Computed values

1. BeP2O6 (beryllium metaphosphate) in C2: G₀W₀@r2SCAN lowest direct Eg^QP (G0W0 from r2SCAN) 10.29 eV, direct QP gap minus fundamental QP gap (G_0W_0 from r2SCAN) 0.31 eV
2. cesium gold antimonide Cs2AuSb in Fm-3m: PBE volume 47 Å^3/atom